DFT results

compound & system & method & remark & activation barrier from the adsorbed state [eV] \\
\hline
bare TiN(100) surface & reaction [C8H17O3P]H* + Ru(EtCp)2 → [C8H17O3P]Ru(EtCp)* + EtCpH (Ru(EtCp)2 = bis(ethylcyclopentadienyl)ruthenium) at a full inhibitor layer of octylphosphonic acid (bound by OctPO3H2 → PC8H18O3* + ½ H2; 5.0 per nm²), lateral cell area: 1.78 nm² & optB88-vdW//r2SCAN+rVV10 & not checked against measurements; from a constrained structure, not a true saddle; its electronic state is in doubt & 8.31 \\